Calculated properties

crystal; space group; theory; formation energy [eV/atom]
GeNaP; P6_3mc, #186; r2SCAN meta-GGA; -0.36
Al5GaIn5S17ScTe; P1, #1; HSE06 hybrid DFT; -0.99
Ca6O26P6Sr4; P-3, #147; r2SCAN meta-GGA; -3.08
C6Cs; R-3m, #166; r2SCAN meta-GGA; -0.07
S20Ti19; Cm, #8; r2SCAN meta-GGA; -1.62
BiLi2TeY; R-3m, #166; r²SCAN+D4; -0.98
B2NiO6Ti; R-3, #148; r²SCANh; -2.61
MoSSe; P-3m1, #164; r²SCAN+rVV10; -0.87